Simulation summary

When BiUS4 (space group P2/m) is calculated with r2SCAN+rVV10, the electron band mass is 7.20 mₑ.